r²SCAN+rVV10 predicts that a surface Ti atom (bonded to 3 N, and to O of the adsorbate; 0.7 Å above the adsorbate-free surface's top heavy atom) beside adsorbed atomic O on TiN(111) with a full NH adlayer extending the nitrogen sublattice (coverage 1.08 per nm²) (remark: an idealized termination; a bond of the surface opens) has a titanium–nitrogen bond length of 1.99 Å and a Ti–O bond length to the adsorbate of 1.64 Å.